## lone cesium atom on a free-standing one-layer GaS membrane with one missing S atom in the top face, where the adatom comes to rest after approaching the upper face
r2SCAN+rVV10 results
electrons lost by Cs according to Bader charge analysis: 0.88 e
m_Hirshfeld(Cs): 0.02 μ_B
spin moment of the whole cell (N↑ − N↓): 1 μ_B
shortest cesium–sulfur distance: 3.64 Å
shortest cesium–gallium distance: 3.79 Å

## H-passivated Si(001)-2×1, band of the Si-H stretch of SiH bonded to three Si (one mode per cell) at the reacting site before the step H* + H* → H2(g) (at neighbouring atoms of two dimers in one row (Si-H and Sn-H)), 2.4 nm² supercell
GGA-PBEsol results
remark: not checked against measurements; rough, from few k-points
in-plane IR intensity per cell (x + y): 22 km/mol

## As2Se3 with an amorphous structure, one NO molecule
rev-vdW-DF2 on r2SCAN+rVV10 geometries results
remark: not checked against measurements; a learned potential made the glass; the search can miss sites where the gas takes an electron or reacts
solution energy E_sol at the lowest-energy site (gas-phase reference, negative = bound, median over 5 simulation cells): -0.37 eV

## amorphous GeSe2, reaction Ge-Se + NH3 → Ge-NH2 + H-Se of one molecule with one Ge-Se bond, at one 2.38 Å bond picked as typical, with the attacked Ge bonded to 4 Se, and the leaving Se to 2 Ge at an angle of 80° to the bond
r2SCAN+rVV10 results
remark: a learned potential made the glass; a higher saddle may lie on the way
calculated Γ-point band gap of the cell at the transition state: 1.28 eV

## hydroxylated m-ZrO2(-111) (4.5 bridging OH nm⁻²), reaction O-Zr(C5H5)(NMe2)2* → O-ZrH(C5H5)(NMe2)* + MeN=CH2 (β-hydride elimination; following O-H* + ZrCp(NMe2)3 → O-Zr(C5H5)(NMe2)2* + HNMe2; the grafted Zr is bonded to two O of the surface), surface cell area 1.33 nm²
rev-vdW-DF2//r2SCAN+rVV10 results
remark: not checked against measurements; a lower path may exist; the saddle may be that of another motion
activation barrier: 2.12 eV
backward barrier from the adsorbed products: 1.26 eV

## monoclinic HfO2 (space group P21/c), Si–vacancy complex (Si_Hf–V_O), O sublattice position coordinated by 3 Hf atoms, mean separation 2.08 Å, total spin magnetization 0 μB (charge state -2), 1 μB (charge state -3), metastable state of the -3 defect
DD-r2SCAN results
remark: a lower electronic state was found; it has rearranged away from the named sites; one charge is never the lowest (negative U); such values missed their lab check
E_rel (q = -2, from the q = -3 geometry): 1.15 eV
Huang–Rhys factor for lattice relaxation after the charge-state change -3 → -2, evaluated in charge state -2: 47
effective phonon energy ħΩ in charge state -2, along the -2/-3 configuration coordinate: 20 meV
E_rel (q = -3, from the q = -2 geometry): 0.95 eV
Huang–Rhys factor for lattice relaxation after the charge-state change -2 → -3, evaluated in charge state -3: 38
effective phonon energy ħΩ in charge state -3, along the -2/-3 configuration coordinate: 19 meV

## tetragonal GeO2, interstitial vanadium diffusion, path: the lowest for long-range travel along one line, charge +3
r²SCAN results
remark: the supercell may bias an open shell's anisotropy; not checked against measurements
lowest principal value of the migration dipole tensor, P_saddle − ⟨P_ground⟩ with the ground state averaged over its orientations (positive when it dilates the lattice): -0.9 eV
intermediate principal value of the saddle-point elastic dipole tensor relative to the orientation-averaged ground state (positive = expansive): 2.0 eV
largest principal value of the saddle-point elastic dipole tensor relative to the orientationally averaged ground-state dipole tensor (positive for lattice expansion): 2.0 eV

## gaseous SiF3(SH), name: trifluoro(sulfanyl)silane
binary-encounter-Bethe (BEB) theory on G0W0 levels//ωB97X-D3(BJ) results
remark: not checked against measurements
Maxwell-averaged electron ionisation rate coefficient ⟨σv⟩ at T_e = 2 eV: 8.7e-17 m³/s
Maxwell-averaged electron ionisation rate coefficient ⟨σv⟩ at T_e = 3 eV: 9.1e-16 m³/s
Maxwell-averaged electron ionisation rate coefficient ⟨σv⟩ at T_e = 5 eV: 7.5e-15 m³/s
Maxwell-averaged electron ionisation rate coefficient ⟨σv⟩ at T_e = 10 eV: 4.8e-14 m³/s

## α-cristobalite SiO2(101) surface with 4.9 single silanol groups per nm², band of the bend of OH bonded to Hf (2 modes per cell) at the reacting site before the step Hf-O-H* + Zr(NMe2)4 → Hf-O-Zr(NMe2)3* + HNMe2 (earlier: HfCl4 binds at O-H and loses Cl as HCl, then H2O replaces the grafted group's Cl with OH, releasing HCl (three times)), 1.6 nm² supercell
r2SCAN+rVV10 results
remark: such values missed their lab check in r2SCAN+rVV10; less sure, as it couples to atoms that were held
intensity-weighted band center in the harmonic approximation: 645 cm⁻¹
harmonic wavenumber ν̃ of the deuterated analogue (D instead of H): 480 cm⁻¹

## TaN (tantalum nitride) (space group P-6m2), vacancy-mediated migration of Rh, on the N sublattice, in a pair with one N vacancy
r²SCAN results
Bader charge on Rh at the saddle point: -1.57 e
magnetic moment of Rh at the transition state: 0 μ_B
relaxation volume at the saddle point: 18.0 Å^3
d_min(Rh-N) at the TS: 2.23 Å
d_min(Rh-Ta) at the TS: 2.28 Å

## amorphous In-Ga-Zn oxide (In:Ga:Zn = 2:3:1), In atom (bonded to 5 O; 3.05 Å from the defect) at an O vacancy with one H 2.9 Å away (charge -1; as H on metal; the missing O was bonded to 1 In and 2 Ga; the metals nearest to the vacant site are Ga at 1.4 Å, Ga at 1.6 Å, In at 2.2 Å, Ga at 2.8 Å and Ga at 3.5 Å)
r²SCAN results
remark: such values missed their lab check, which had only other elements; a learned potential made the glass; metals trap two of the electrons, and in HSE06 such forms are almost never as stable as charge +1; the sign means little, as η is near 1
C_Q (e²qQ/h) of ¹¹⁵In: -153 MHz
quadrupolar asymmetry: 0.98

## AlAs (aluminum arsenide), Cr atom occupying an Al lattice site (Cr_Al), spin state with total moment 3 μB for defect charge 0 and 4 μB for defect charge -1
HISS + one-dimensional multiphonon theory with HSE06 coupling results
remark: from an extrapolated curve; other routes probably dominate; such values missed their lab check badly, and real capture can be far faster
σ_p (direct multiphonon, 300 K, q = -1): 4.2e-22 cm²

## silicon vacancy close to the Si(111)/Si3N4 interface, 0.7 Å into Si from interface 1, site bonded to 1 N and 3 Si
HSE results
remark: one site in one model; a nearby site is lower; a lower state of another sort isn't counted; this method missed its lab check
disproportionation energy U_eff for 2 D^q → D^(q+1) + D^(q−1), q = -1: 0.51 eV

## Ca and Ti co-doped wurtzite GaN (8.33% and 8.33% of cation sites, respectively), (0001) film, ε_xx = ε_yy = 0%, single SQS cell (Ga40Ca4Ti4N48)
r²SCAN results
remark: not checked against measurements
k_t^2: 3.3 %

## single Co atom adsorbed on the Pt(111) surface at 1/4 ML I coverage
GGA-PBEsol results
remark: the added element's arrangement is assumed
shortest interatomic distance to Pt at the top of the lowest hopping barrier: 2.39 Å
adatom height at the transition state of the easiest hop, relative to the clean surface's outermost atom: -0.36 Å
Bader partial charge at the lowest-barrier hop's transition state: 0.51 e
absolute Hirshfeld spin moment of the adatom at the saddle point of the easiest hop: 2.02 μ_B

## Mo_5 cluster on the clean GaN(10-10) surface, lowest-energy geometry found, no chemical reaction with the support
r2SCAN+rVV10 results
remark: this method missed its lab check; the intact adatom is only metastable
binding energy per atom relative to isolated adatoms (positive = bound): 1.36 eV

## reaction H2* → 2 H* on Si-terminated MnP-type RhSi(011) (axes b < a < c) precovered with 18.9 F per nm², 1.58 nm² surface supercell
RPBE//rev-vdW-DF2 results
remark: not checked against measurements; the surface itself rearranges; the layer rearranges into a lower form than its reference; an adsorbed state may be short-lived; the layer has a lower arrangement that the search missed; may include a further rebuilding of the surface
energy change of the surface reaction, each species adsorbed on its own: 7.42 eV

## stibnite Sb2S3 (space group Pnma), interstitial Pt, with the pure elements as reservoirs
HSE results
remark: a lower state may be missing; a hybrid suits this metal reservoir poorly; not checked against measurements
defect formation energy with E_F halfway between the VBM and CBM: 0.41 eV
thermodynamically stable charge state at E_F = E_VBM + E_g/2: 0.00 e
E_f(q = +4, E_F = E_VBM): -2.34 eV
E_f(q = +2, E_F = E_VBM): -0.99 eV
E_f(q = 0, E_F = E_VBM): 0.41 eV
E_f(q = -2, E_F = E_VBM): 2.73 eV

## W-on-Al substitutional defect at a CsCl-type RuAl Σ5 (210)[001] symmetric tilt CSL boundary, solute coverage 0.84 atoms/nm²
LAK + Landauer transport results
remark: the same calculation in r2SCAN missed its lab check on pure metals' clean boundaries; the solute hardly binds there; the solute's site lies off the boundary plane; may not be converged
Δγ_GB (specific resistance change from the clean GB): 0.18 fΩ m²
specific resistance (resistance × area): 2.13 fΩ m²
R̄: 73.9 %
Landauer conductance per unit area: 0.3467 ×10¹⁵ S/m²

## a-In–Ga–Zn–O with cation ratio In:Ga:Zn = 2:1:3, Zn atom (bonded to 4 O; to 5 O without the defect; 2.36 Å from the defect) at an O vacancy holding one H (charge -1; as H on metal; the missing O was bonded to 3 In and 1 Zn; nearest metals In at 2.0 Å, Zn at 2.4 Å, In at 2.4 Å, In at 2.5 Å and Zn at 2.9 Å)
LAK on r2SCAN geometries results
remark: such values missed their lab check; a learned potential made the glass; metals trap two of the electrons, and in HSE06 such forms are almost never as stable as charge +1; includes a lasting rearrangement of the glass
⁶⁷Zn quadrupole coupling constant (C_Q): -28.1 MHz

## beta-Ga2O3 (space group C2/m), Al–Ca complex (Al_Ga–Ca_Ga), charge +1, spin 1, on the Ga site with 6 O at a mean 2.00 Å and the Ga site with 6 O at a mean 2.00 Å, about C1 symmetry, nucleus: Ga with 4 O at 1.80 to 1.92 Å, 3.86 Å from the atom with the most spin
PBEsol on HSE06 geometries results
⁶⁹Ga quadrupolar coupling constant C_Q: 29.6 MHz
Voronoi atomic spin population ρ: -0.003 electrons

## galena (PbS), Cl interstitial (Cl_i)
r2SCAN+rVV10 with HSE06 band edges results
remark: a lower state may be missing; this method missed its lab check
lowest stable defect charge state: -1 e

## a-InGaO (In:Ga = 1:5), O atom (neighbours Ga at 1.87 Å (which has 4 O), Ga at 1.88 Å (4 O), Ga at 1.90 Å (4 O)), defect-free quenched model 3 in its rearranged, lower-energy state, convolved with a 1 eV broadening function, energy axis calibrated on the observed ZnO peak
r2SCAN with half a core hole results
remark: not checked against measurements; a learned potential made the glass
cross section at the 1st of 2 maxima in the O K-edge NEXAFS spectrum: 1.29 Mb
cross section at the 2nd of 2 maxima in the O K-edge NEXAFS: 1.45 Mb

## gaseous NbOBr, name: bromooxoniobium
G0W0@ωB97X-D3(BJ)//ωB97X-D3(BJ) results
remark: not checked against measurements
electron binding energy of occupied level 1, numbered downward from the highest with degenerate levels taken together: 8.0 eV
electron binding energy of occupied level 2, numbered downward from the highest with degenerate levels taken together: 8.0 eV
electron binding energy of occupied level 3, numbered downward from the highest with degenerate levels taken together: 10.5 eV
electron binding energy of occupied level 4, numbered downward from the highest with degenerate levels taken together: 10.6 eV
electron binding energy of occupied level 5, numbered downward from the highest with degenerate levels taken together: 10.9 eV
electron binding energy of occupied level 6, numbered downward from the highest with degenerate levels taken together: 11.4 eV